[r²SCAN+rVV10] non-crystalline Ta₃N₅, reaction Ta-N + CH3OH → Ta-OCH3 + H-N of one molecule with one Ta-N bond, at one 1.91 Å bond picked for a low product, with the attacked Ta bonded to 6 N, and the leaving N to 3 Ta at angles of 95° and 112° to the bond, before the molecule comes (remark: a learned potential made the glass): net charge on the attacked Ta by Bader partitioning = 2.51 e, atoms-in-molecules (AIM) net charge of the leaving nitrogen = -1.52 e
[r²SCAN+rVV10] non-crystalline Ta₂O₅, reaction Ta-O + HCl → Ta-Cl + H-O of one molecule with one Ta-O bond, one typical site, d(Ta–O) = 1.87 Å, ∠Ta–O–Ta = 135°, attacked Ta coordination 6 O, leaving O coordination 2 Ta, molecule not yet present (remark: a learned potential made the glass): net charge on the attacked Ta by Bader partitioning = 2.94 e, atoms-in-molecules (AIM) net charge of the leaving oxygen = -1.16 e